Simulation summary

hydroxylated (101) face of α-cristobalite SiO2 with 4.9 OH nm⁻² present as single silanols, band of the O-H stretch of OH bonded to Hf and O (one mode per cell) at the reacting site after the step O-HfCl3* + H2O2 → O-HfCl2(OOH)* + HCl (earlier: HfCl4 binds at O-H and loses Cl as HCl), simulation cell of 1.6 nm²; r²SCAN+rVV10 (remark: not checked against measurements; the product may have lower forms); IR intensity per cell from the dynamic dipole normal to the surface 49 km/mol
clean Si(001)-2×1, band of the antisymmetric Si-Cl stretch of Cl bonded to Si (one mode per cell) at the reacting site after the step SiCl2(g) → SiCl2* (at neighbouring atoms of two dimers in one row (bare Ge and bare Ge)), 2.4 nm² cell; rev-vdW-DF2 (remark: not checked against measurements; the product may have lower forms); IR intensity per cell from the dynamic dipole normal to the surface 54 km/mol
amorphous Si3N4 surface carrying 4.3 × 10¹⁴ NH2/cm² and 4.3 × 10¹⁴ NH/cm², band of the antisymmetric C-H stretch of CH3 bonded to N (the highest in wavenumber of 3 such; 2 modes per cell) at the reacting site after the step N-H* + Hf(NMe2)4 → N-Hf(NMe2)3* + HNMe2, simulation cell of 1.2 nm²; r²SCAN+rVV10 (remark: not checked against measurements; one small patch, and a learned potential made the glass; the product may have lower forms); IR intensity per cell from the dynamic dipole normal to the surface 0.4 km/mol
Ru(0001)-(2×2)-O (hcp hollow, 1/4 ML), band of the symmetric C-H stretch of CH3 bonded to C (one mode per cell) at the reacting site after the step Pt(MeCp)Me3 → Pt(MeCp)Me2* + Me*, simulation cell of 1.0 nm²; rev-vdW-DF2 (remark: not checked against measurements; the product may have lower forms); IR intensity per cell from the dynamic dipole normal to the surface 8.2 km/mol
amorphous InGaZnO4 with 6.9 OH per nm², band of the rock of CH3 bonded to Al (2 modes per cell) at the reacting site after the step O-H* + O-AlMe2* → (O)2AlMe* + CH4 (earlier: AlMe3 monomer binds at O-H and loses Me as CH4), 1.2 nm² cell; DFT-PBEsol (remark: not checked against measurements; one small patch, and a learned potential made the glass; another conformer than in r2SCAN+rVV10; the product may have lower forms); IR intensity per cell from the dynamic dipole normal to the surface 8.8 km/mol
2×1-reconstructed (100) face of germanium with each row consisting of identically oriented OH–Ge–Ge–H dimers, band of the torsion of OH bonded to Ge (the lower in wavenumber of 2 such; one mode per cell) at the reacting site after the step O-H* + SiMe3(NMe2) → O-SiMe3* + HNMe2, simulation cell of 1.3 nm²; r²SCAN+rVV10 (remark: not checked against measurements; the product may have lower forms); IR intensity per cell from the dynamic dipole normal to the surface 2.9 km/mol